formula, space group, case, method, remark, result
monoclinic RbSO2F, "P21/m, no. 11", "(11-1) surface, top layer O, then SF, from the bulk band edges", HSE06, -, ionization potential 7.25 eV
tetragonal ZnBeSi2N4, "I-4, no. 82", "V_Be, in the growth that favours it most", r2SCAN with HSE06 band edges, further charges may be stable, ΔHf (EF = E_VBM + Eg/2) 3.70 eV
SnTe1−xSbx (x = 0.767), "Fm-3m, no. 225", substitutionally disordered alloy, r2SCAN+rVV10, "The cell didn't keep the structure that is given, since the atoms of one kind of site moved 0.16 Å together and it was strained by 5%, so its values are those of a distorted form", mean bond length dav(Sn–Te) 3.17 Å; mean bond length dav(Sn–Sb) 3.10 Å
Ti3GaC2 MAX phase, -, "(10-10) surface, top layer TiGa, then TiC", r2SCAN, -, work function φ 3.98 eV
cubic ZnTe, "F-43m, no. 216", Al_Zn–Cl_Te, HSE06, the host may rearrange around Al_Zn–Cl_Te(0); Al_Zn–Cl_Te can rearrange into a lower defect, magnetic moment (q = 0) 0 Bohr magnetons
Ba3Al4O9, P-1, "interstitial O, in the growth that favours it most", r2SCAN with HSE06 band edges, further charges may be stable, E_form at the VBM (q = 0) 1.59 eV; E_form at the VBM (q = -1) 4.28 eV; E_form at the VBM (q = -2) 6.93 eV
GeO2, -, "Al migration by the interstitial mechanism, α-quartz, charge +3", RPA+ on HSE06's orbitals, this method missed its lab check, migration energy along the [0 0 1] direction 0.40 eV
(FexNi1−x)2MnAl (x = 0.25), "I4/mmm, no. 139", substitutionally disordered alloy, r2SCAN, -, ΔHf -0.40 eV/atom